Simulation summary

| Compound | Case | Functional | Result |
|---|---|---|---|
| AlSb model cluster Al(OH)$_2$(H$_2$O)-SbH$_2$ at the second intermediate of its aluminum–antimony bond cleavage by HF in aqueous medium | 3 further explicit waters, etchant at 1 mol/L, a path on which the metal first binds the new group; at this point: with the bond broken and a new group other than water on the metal | B3LYP-D4/C-PCM | Al-Sb distance (bond to the leaving group) 4.229 Å; Al-F distance (new bond) 1.686 Å; angle between the new bond and the bond to the leaving group 90 degrees |
| the first transition state in the aqueous cleavage of the Al-Sb bond of Al(OH)2(H2O)-SbH2 (a cluster model of AlSb) by H3PO4 | 3 further explicit waters, etchant at 1 mol/L, a path on which the metal first binds the new group; at this point: Al-O forms | B3LYP-D4/C-PCM | Al-Sb distance (bond to the leaving group) 2.645 Å; magnitude of the imaginary frequency 125 cm-1; Al-O distance (forming bond) 2.617 Å; angle between the forming bond and the bond to the leaving group 84 degrees |
| AlSb model cluster Al(OH)$_2$(H$_2$O)-SbH$_2$ at the second intermediate of its aluminum–antimony bond cleavage by HBr in aqueous medium | 3 further explicit waters, etchant at 1 mol/L, its parts already together, a path on which the metal first binds the new group; at this point: with the bond broken and a new group other than water on the metal | B3LYP-D4/C-PCM | Al-Sb distance (bond to the leaving group) 4.506 Å; Al-Br distance (new bond) 2.530 Å; angle between the new bond and the bond to the leaving group 121 degrees |